Within r²SCAN with spin–orbit coupling, YAsS (Pnma, #62) (remark: The undoped crystal's own electrons and holes change the coefficient by 10 μV/K or more up to 10¹⁹ per cm³ at 300 K, up to 10¹⁹ at 600 K and up to 10²⁰ at 900 K, and the second set's often at heavier doping and lower temperature too. Those values, of which some even have their sign reversed, hang on the gap, and on giving electrons and holes the same relaxation time. r2SCAN usually makes a gap too narrow. HSE06 gives these bands a gap of 0.09 eV) is found to have an intrinsic carrier density at 300 K of 3.5e+18 cm⁻³, an intrinsic carrier density at 600 K of 1.5e+19 cm⁻³ and an intrinsic carrier density at 900 K of 3.2e+19 cm⁻³.